{"formula": "RuIrO4", "sg": "Cmmm", "xc": "r2SCAN", "cell parameter a [Å]": 6.350, "lattice constant b [Å]": 6.360, "c [Å]": 3.148}
{"formula": "W4Mo3C7", "sg": "P-6m2", "xc": "r2SCAN", "cell parameter a [Å]": 2.912, "c [Å]": 19.80}
{"formula": "Ba2AuGa3Al4", "sg": "P-4m2", "case": "strontium-on-barium substitution, 1-in-8 replacement", "xc": "r2SCAN", "cell parameter a [Å]": 4.509, "c [Å]": 11.05, "mean dopant–neighbour distance over the 16 closest atoms [Å]": 3.489, "change in cell volume per atom [%]": -0.856}
{"formula": "Hf3IrAl3Si2", "sg": "P31m", "case": "germanium-on-silicon substitution, 1-in-6 replacement", "xc": "r2SCAN", "cell parameter a [Å]": 6.579, "c [Å]": 3.973, "mean dopant–neighbour distance over the 9 closest atoms [Å]": 2.755, "change in cell volume per atom [%]": 0.548}
{"formula": "NbPd2", "sg": "Immm", "case": "manganese-on-palladium substitution, dopant: Mn, 25%", "xc": "PBEsol", "cell parameter a [Å]": 2.739, "lattice constant b [Å]": 3.951, "c [Å]": 8.376, "mean dopant–neighbour distance over the 12 closest atoms [Å]": 2.775, "change in cell volume per atom [%]": -0.987}
{"formula": "Cu4O3", "sg": "I41/amd", "case": "Ge substituting for O (site 2 of 2), 16.7% Ge", "xc": "r2SCAN", "cell parameter a [Å]": 5.889, "c [Å]": 10.06, "mean dopant–neighbour distance over the 4 closest atoms [Å]": 2.293, "change in cell volume per atom [%]": 5.230}
{"formula": "alpha-Zn3V2O8", "case": "zirconium-on-vanadium substitution, 1-in-4 replacement", "xc": "r2SCAN", "cell parameter a [Å]": 6.076, "lattice constant b [Å]": 11.78, "c [Å]": 8.328, "mean dopant–neighbour distance over the 4 closest atoms [Å]": 1.980, "change in cell volume per atom [%]": 3.564}
{"formula": "Fe2CoPt3Ni2", "sg": "Pmmm", "xc": "r2SCAN", "cell parameter a [Å]": 3.618, "lattice constant b [Å]": 3.801, "c [Å]": 7.514}
{"formula": "ordered In0.5Ga0.5S0.25Se0.75", "sg": "P3m1", "case": "chlorine-on-selenium substitution (site 4 of 6), dopant: Cl, 16.7%", "xc": "rVV10", "cell parameter a [Å]": 3.904, "c [Å]": 32.59, "mean dopant–neighbour distance over the 3 closest atoms [Å]": 2.837, "change in cell volume per atom [%]": -1.846}
{"formula": "AuAg2", "sg": "P-62m", "xc": "r2SCAN", "cell parameter a [Å]": 8.035, "c [Å]": 2.831}
{"formula": "2H-ScCuO2", "sg": "P63/mmc", "case": "Re substituting for Sc, 25% Re", "xc": "r2SCAN", "cell parameter a [Å]": 3.209, "c [Å]": 11.42, "mean dopant–neighbour distance over the 6 closest atoms [Å]": 2.108, "change in cell volume per atom [%]": -0.766}
{"formula": "Li2CdTl", "sg": "F-43m", "xc": "PBEsol", "cell parameter a [Å]": 6.726, "theoretical density [g cm⁻³]": 7.219, "average nearest-neighbor distance [Å]": 2.912, "min. internuclear distance [Å]": 2.912}